At the DFT-HSE06 level, P on Si's site near the interface of SiO2 on Si(001) (model 3) (3.4 angstroms inside the silicon from interface 1) (remark: one site in one model; this method missed its lab check) shows a transition level above valence band of Si (+1/0) of 1.08 eV.
At the HISS level, near-interface O vacancy in Si4O5N2/Si(001) (4.7 Å into the a-Si4O5N2 from interface 1) (remark: one site in one model; the defect moves or rebonds away from this site; its rebonding leaves an atom further out short of a bond; the same calculation in HSE06 missed its lab check) shows a transition level above valence band of Si (+1/0) of 0.73 eV.
According to TASK, a vacant O site near the interface of the HfO2/SiO2 stack on the (001) face of Si (depth 0.9 Å into a-HfO2 from the second SiO2–HfO2 interface (interface 3), mixed 2 Hf + 1 Si coordination) (remark: one site in one model; one charge is only metastable; includes a wider rearrangement of the stack; its rebonding leaves an atom further out short of a bond; not converged with the cell's size; a lower structure may be missing; the same calculation in HSE06 missed its lab check) has a transition level above valence band of Si (+2/+1) of 1.75 eV.
According to DFT-HSE06, an N vacancy with added H near the Si3N4/Si(001) interface (0.3 Å into the a-Si3N4 from interface 1) (remark: one site in one model; a metastable level; the defect moves or rebonds away from this site; includes a wider rearrangement of the stack; its depth differs with its charge; this method missed its lab check) has a transition level above valence band of Si (+1/0) of 0.68 eV.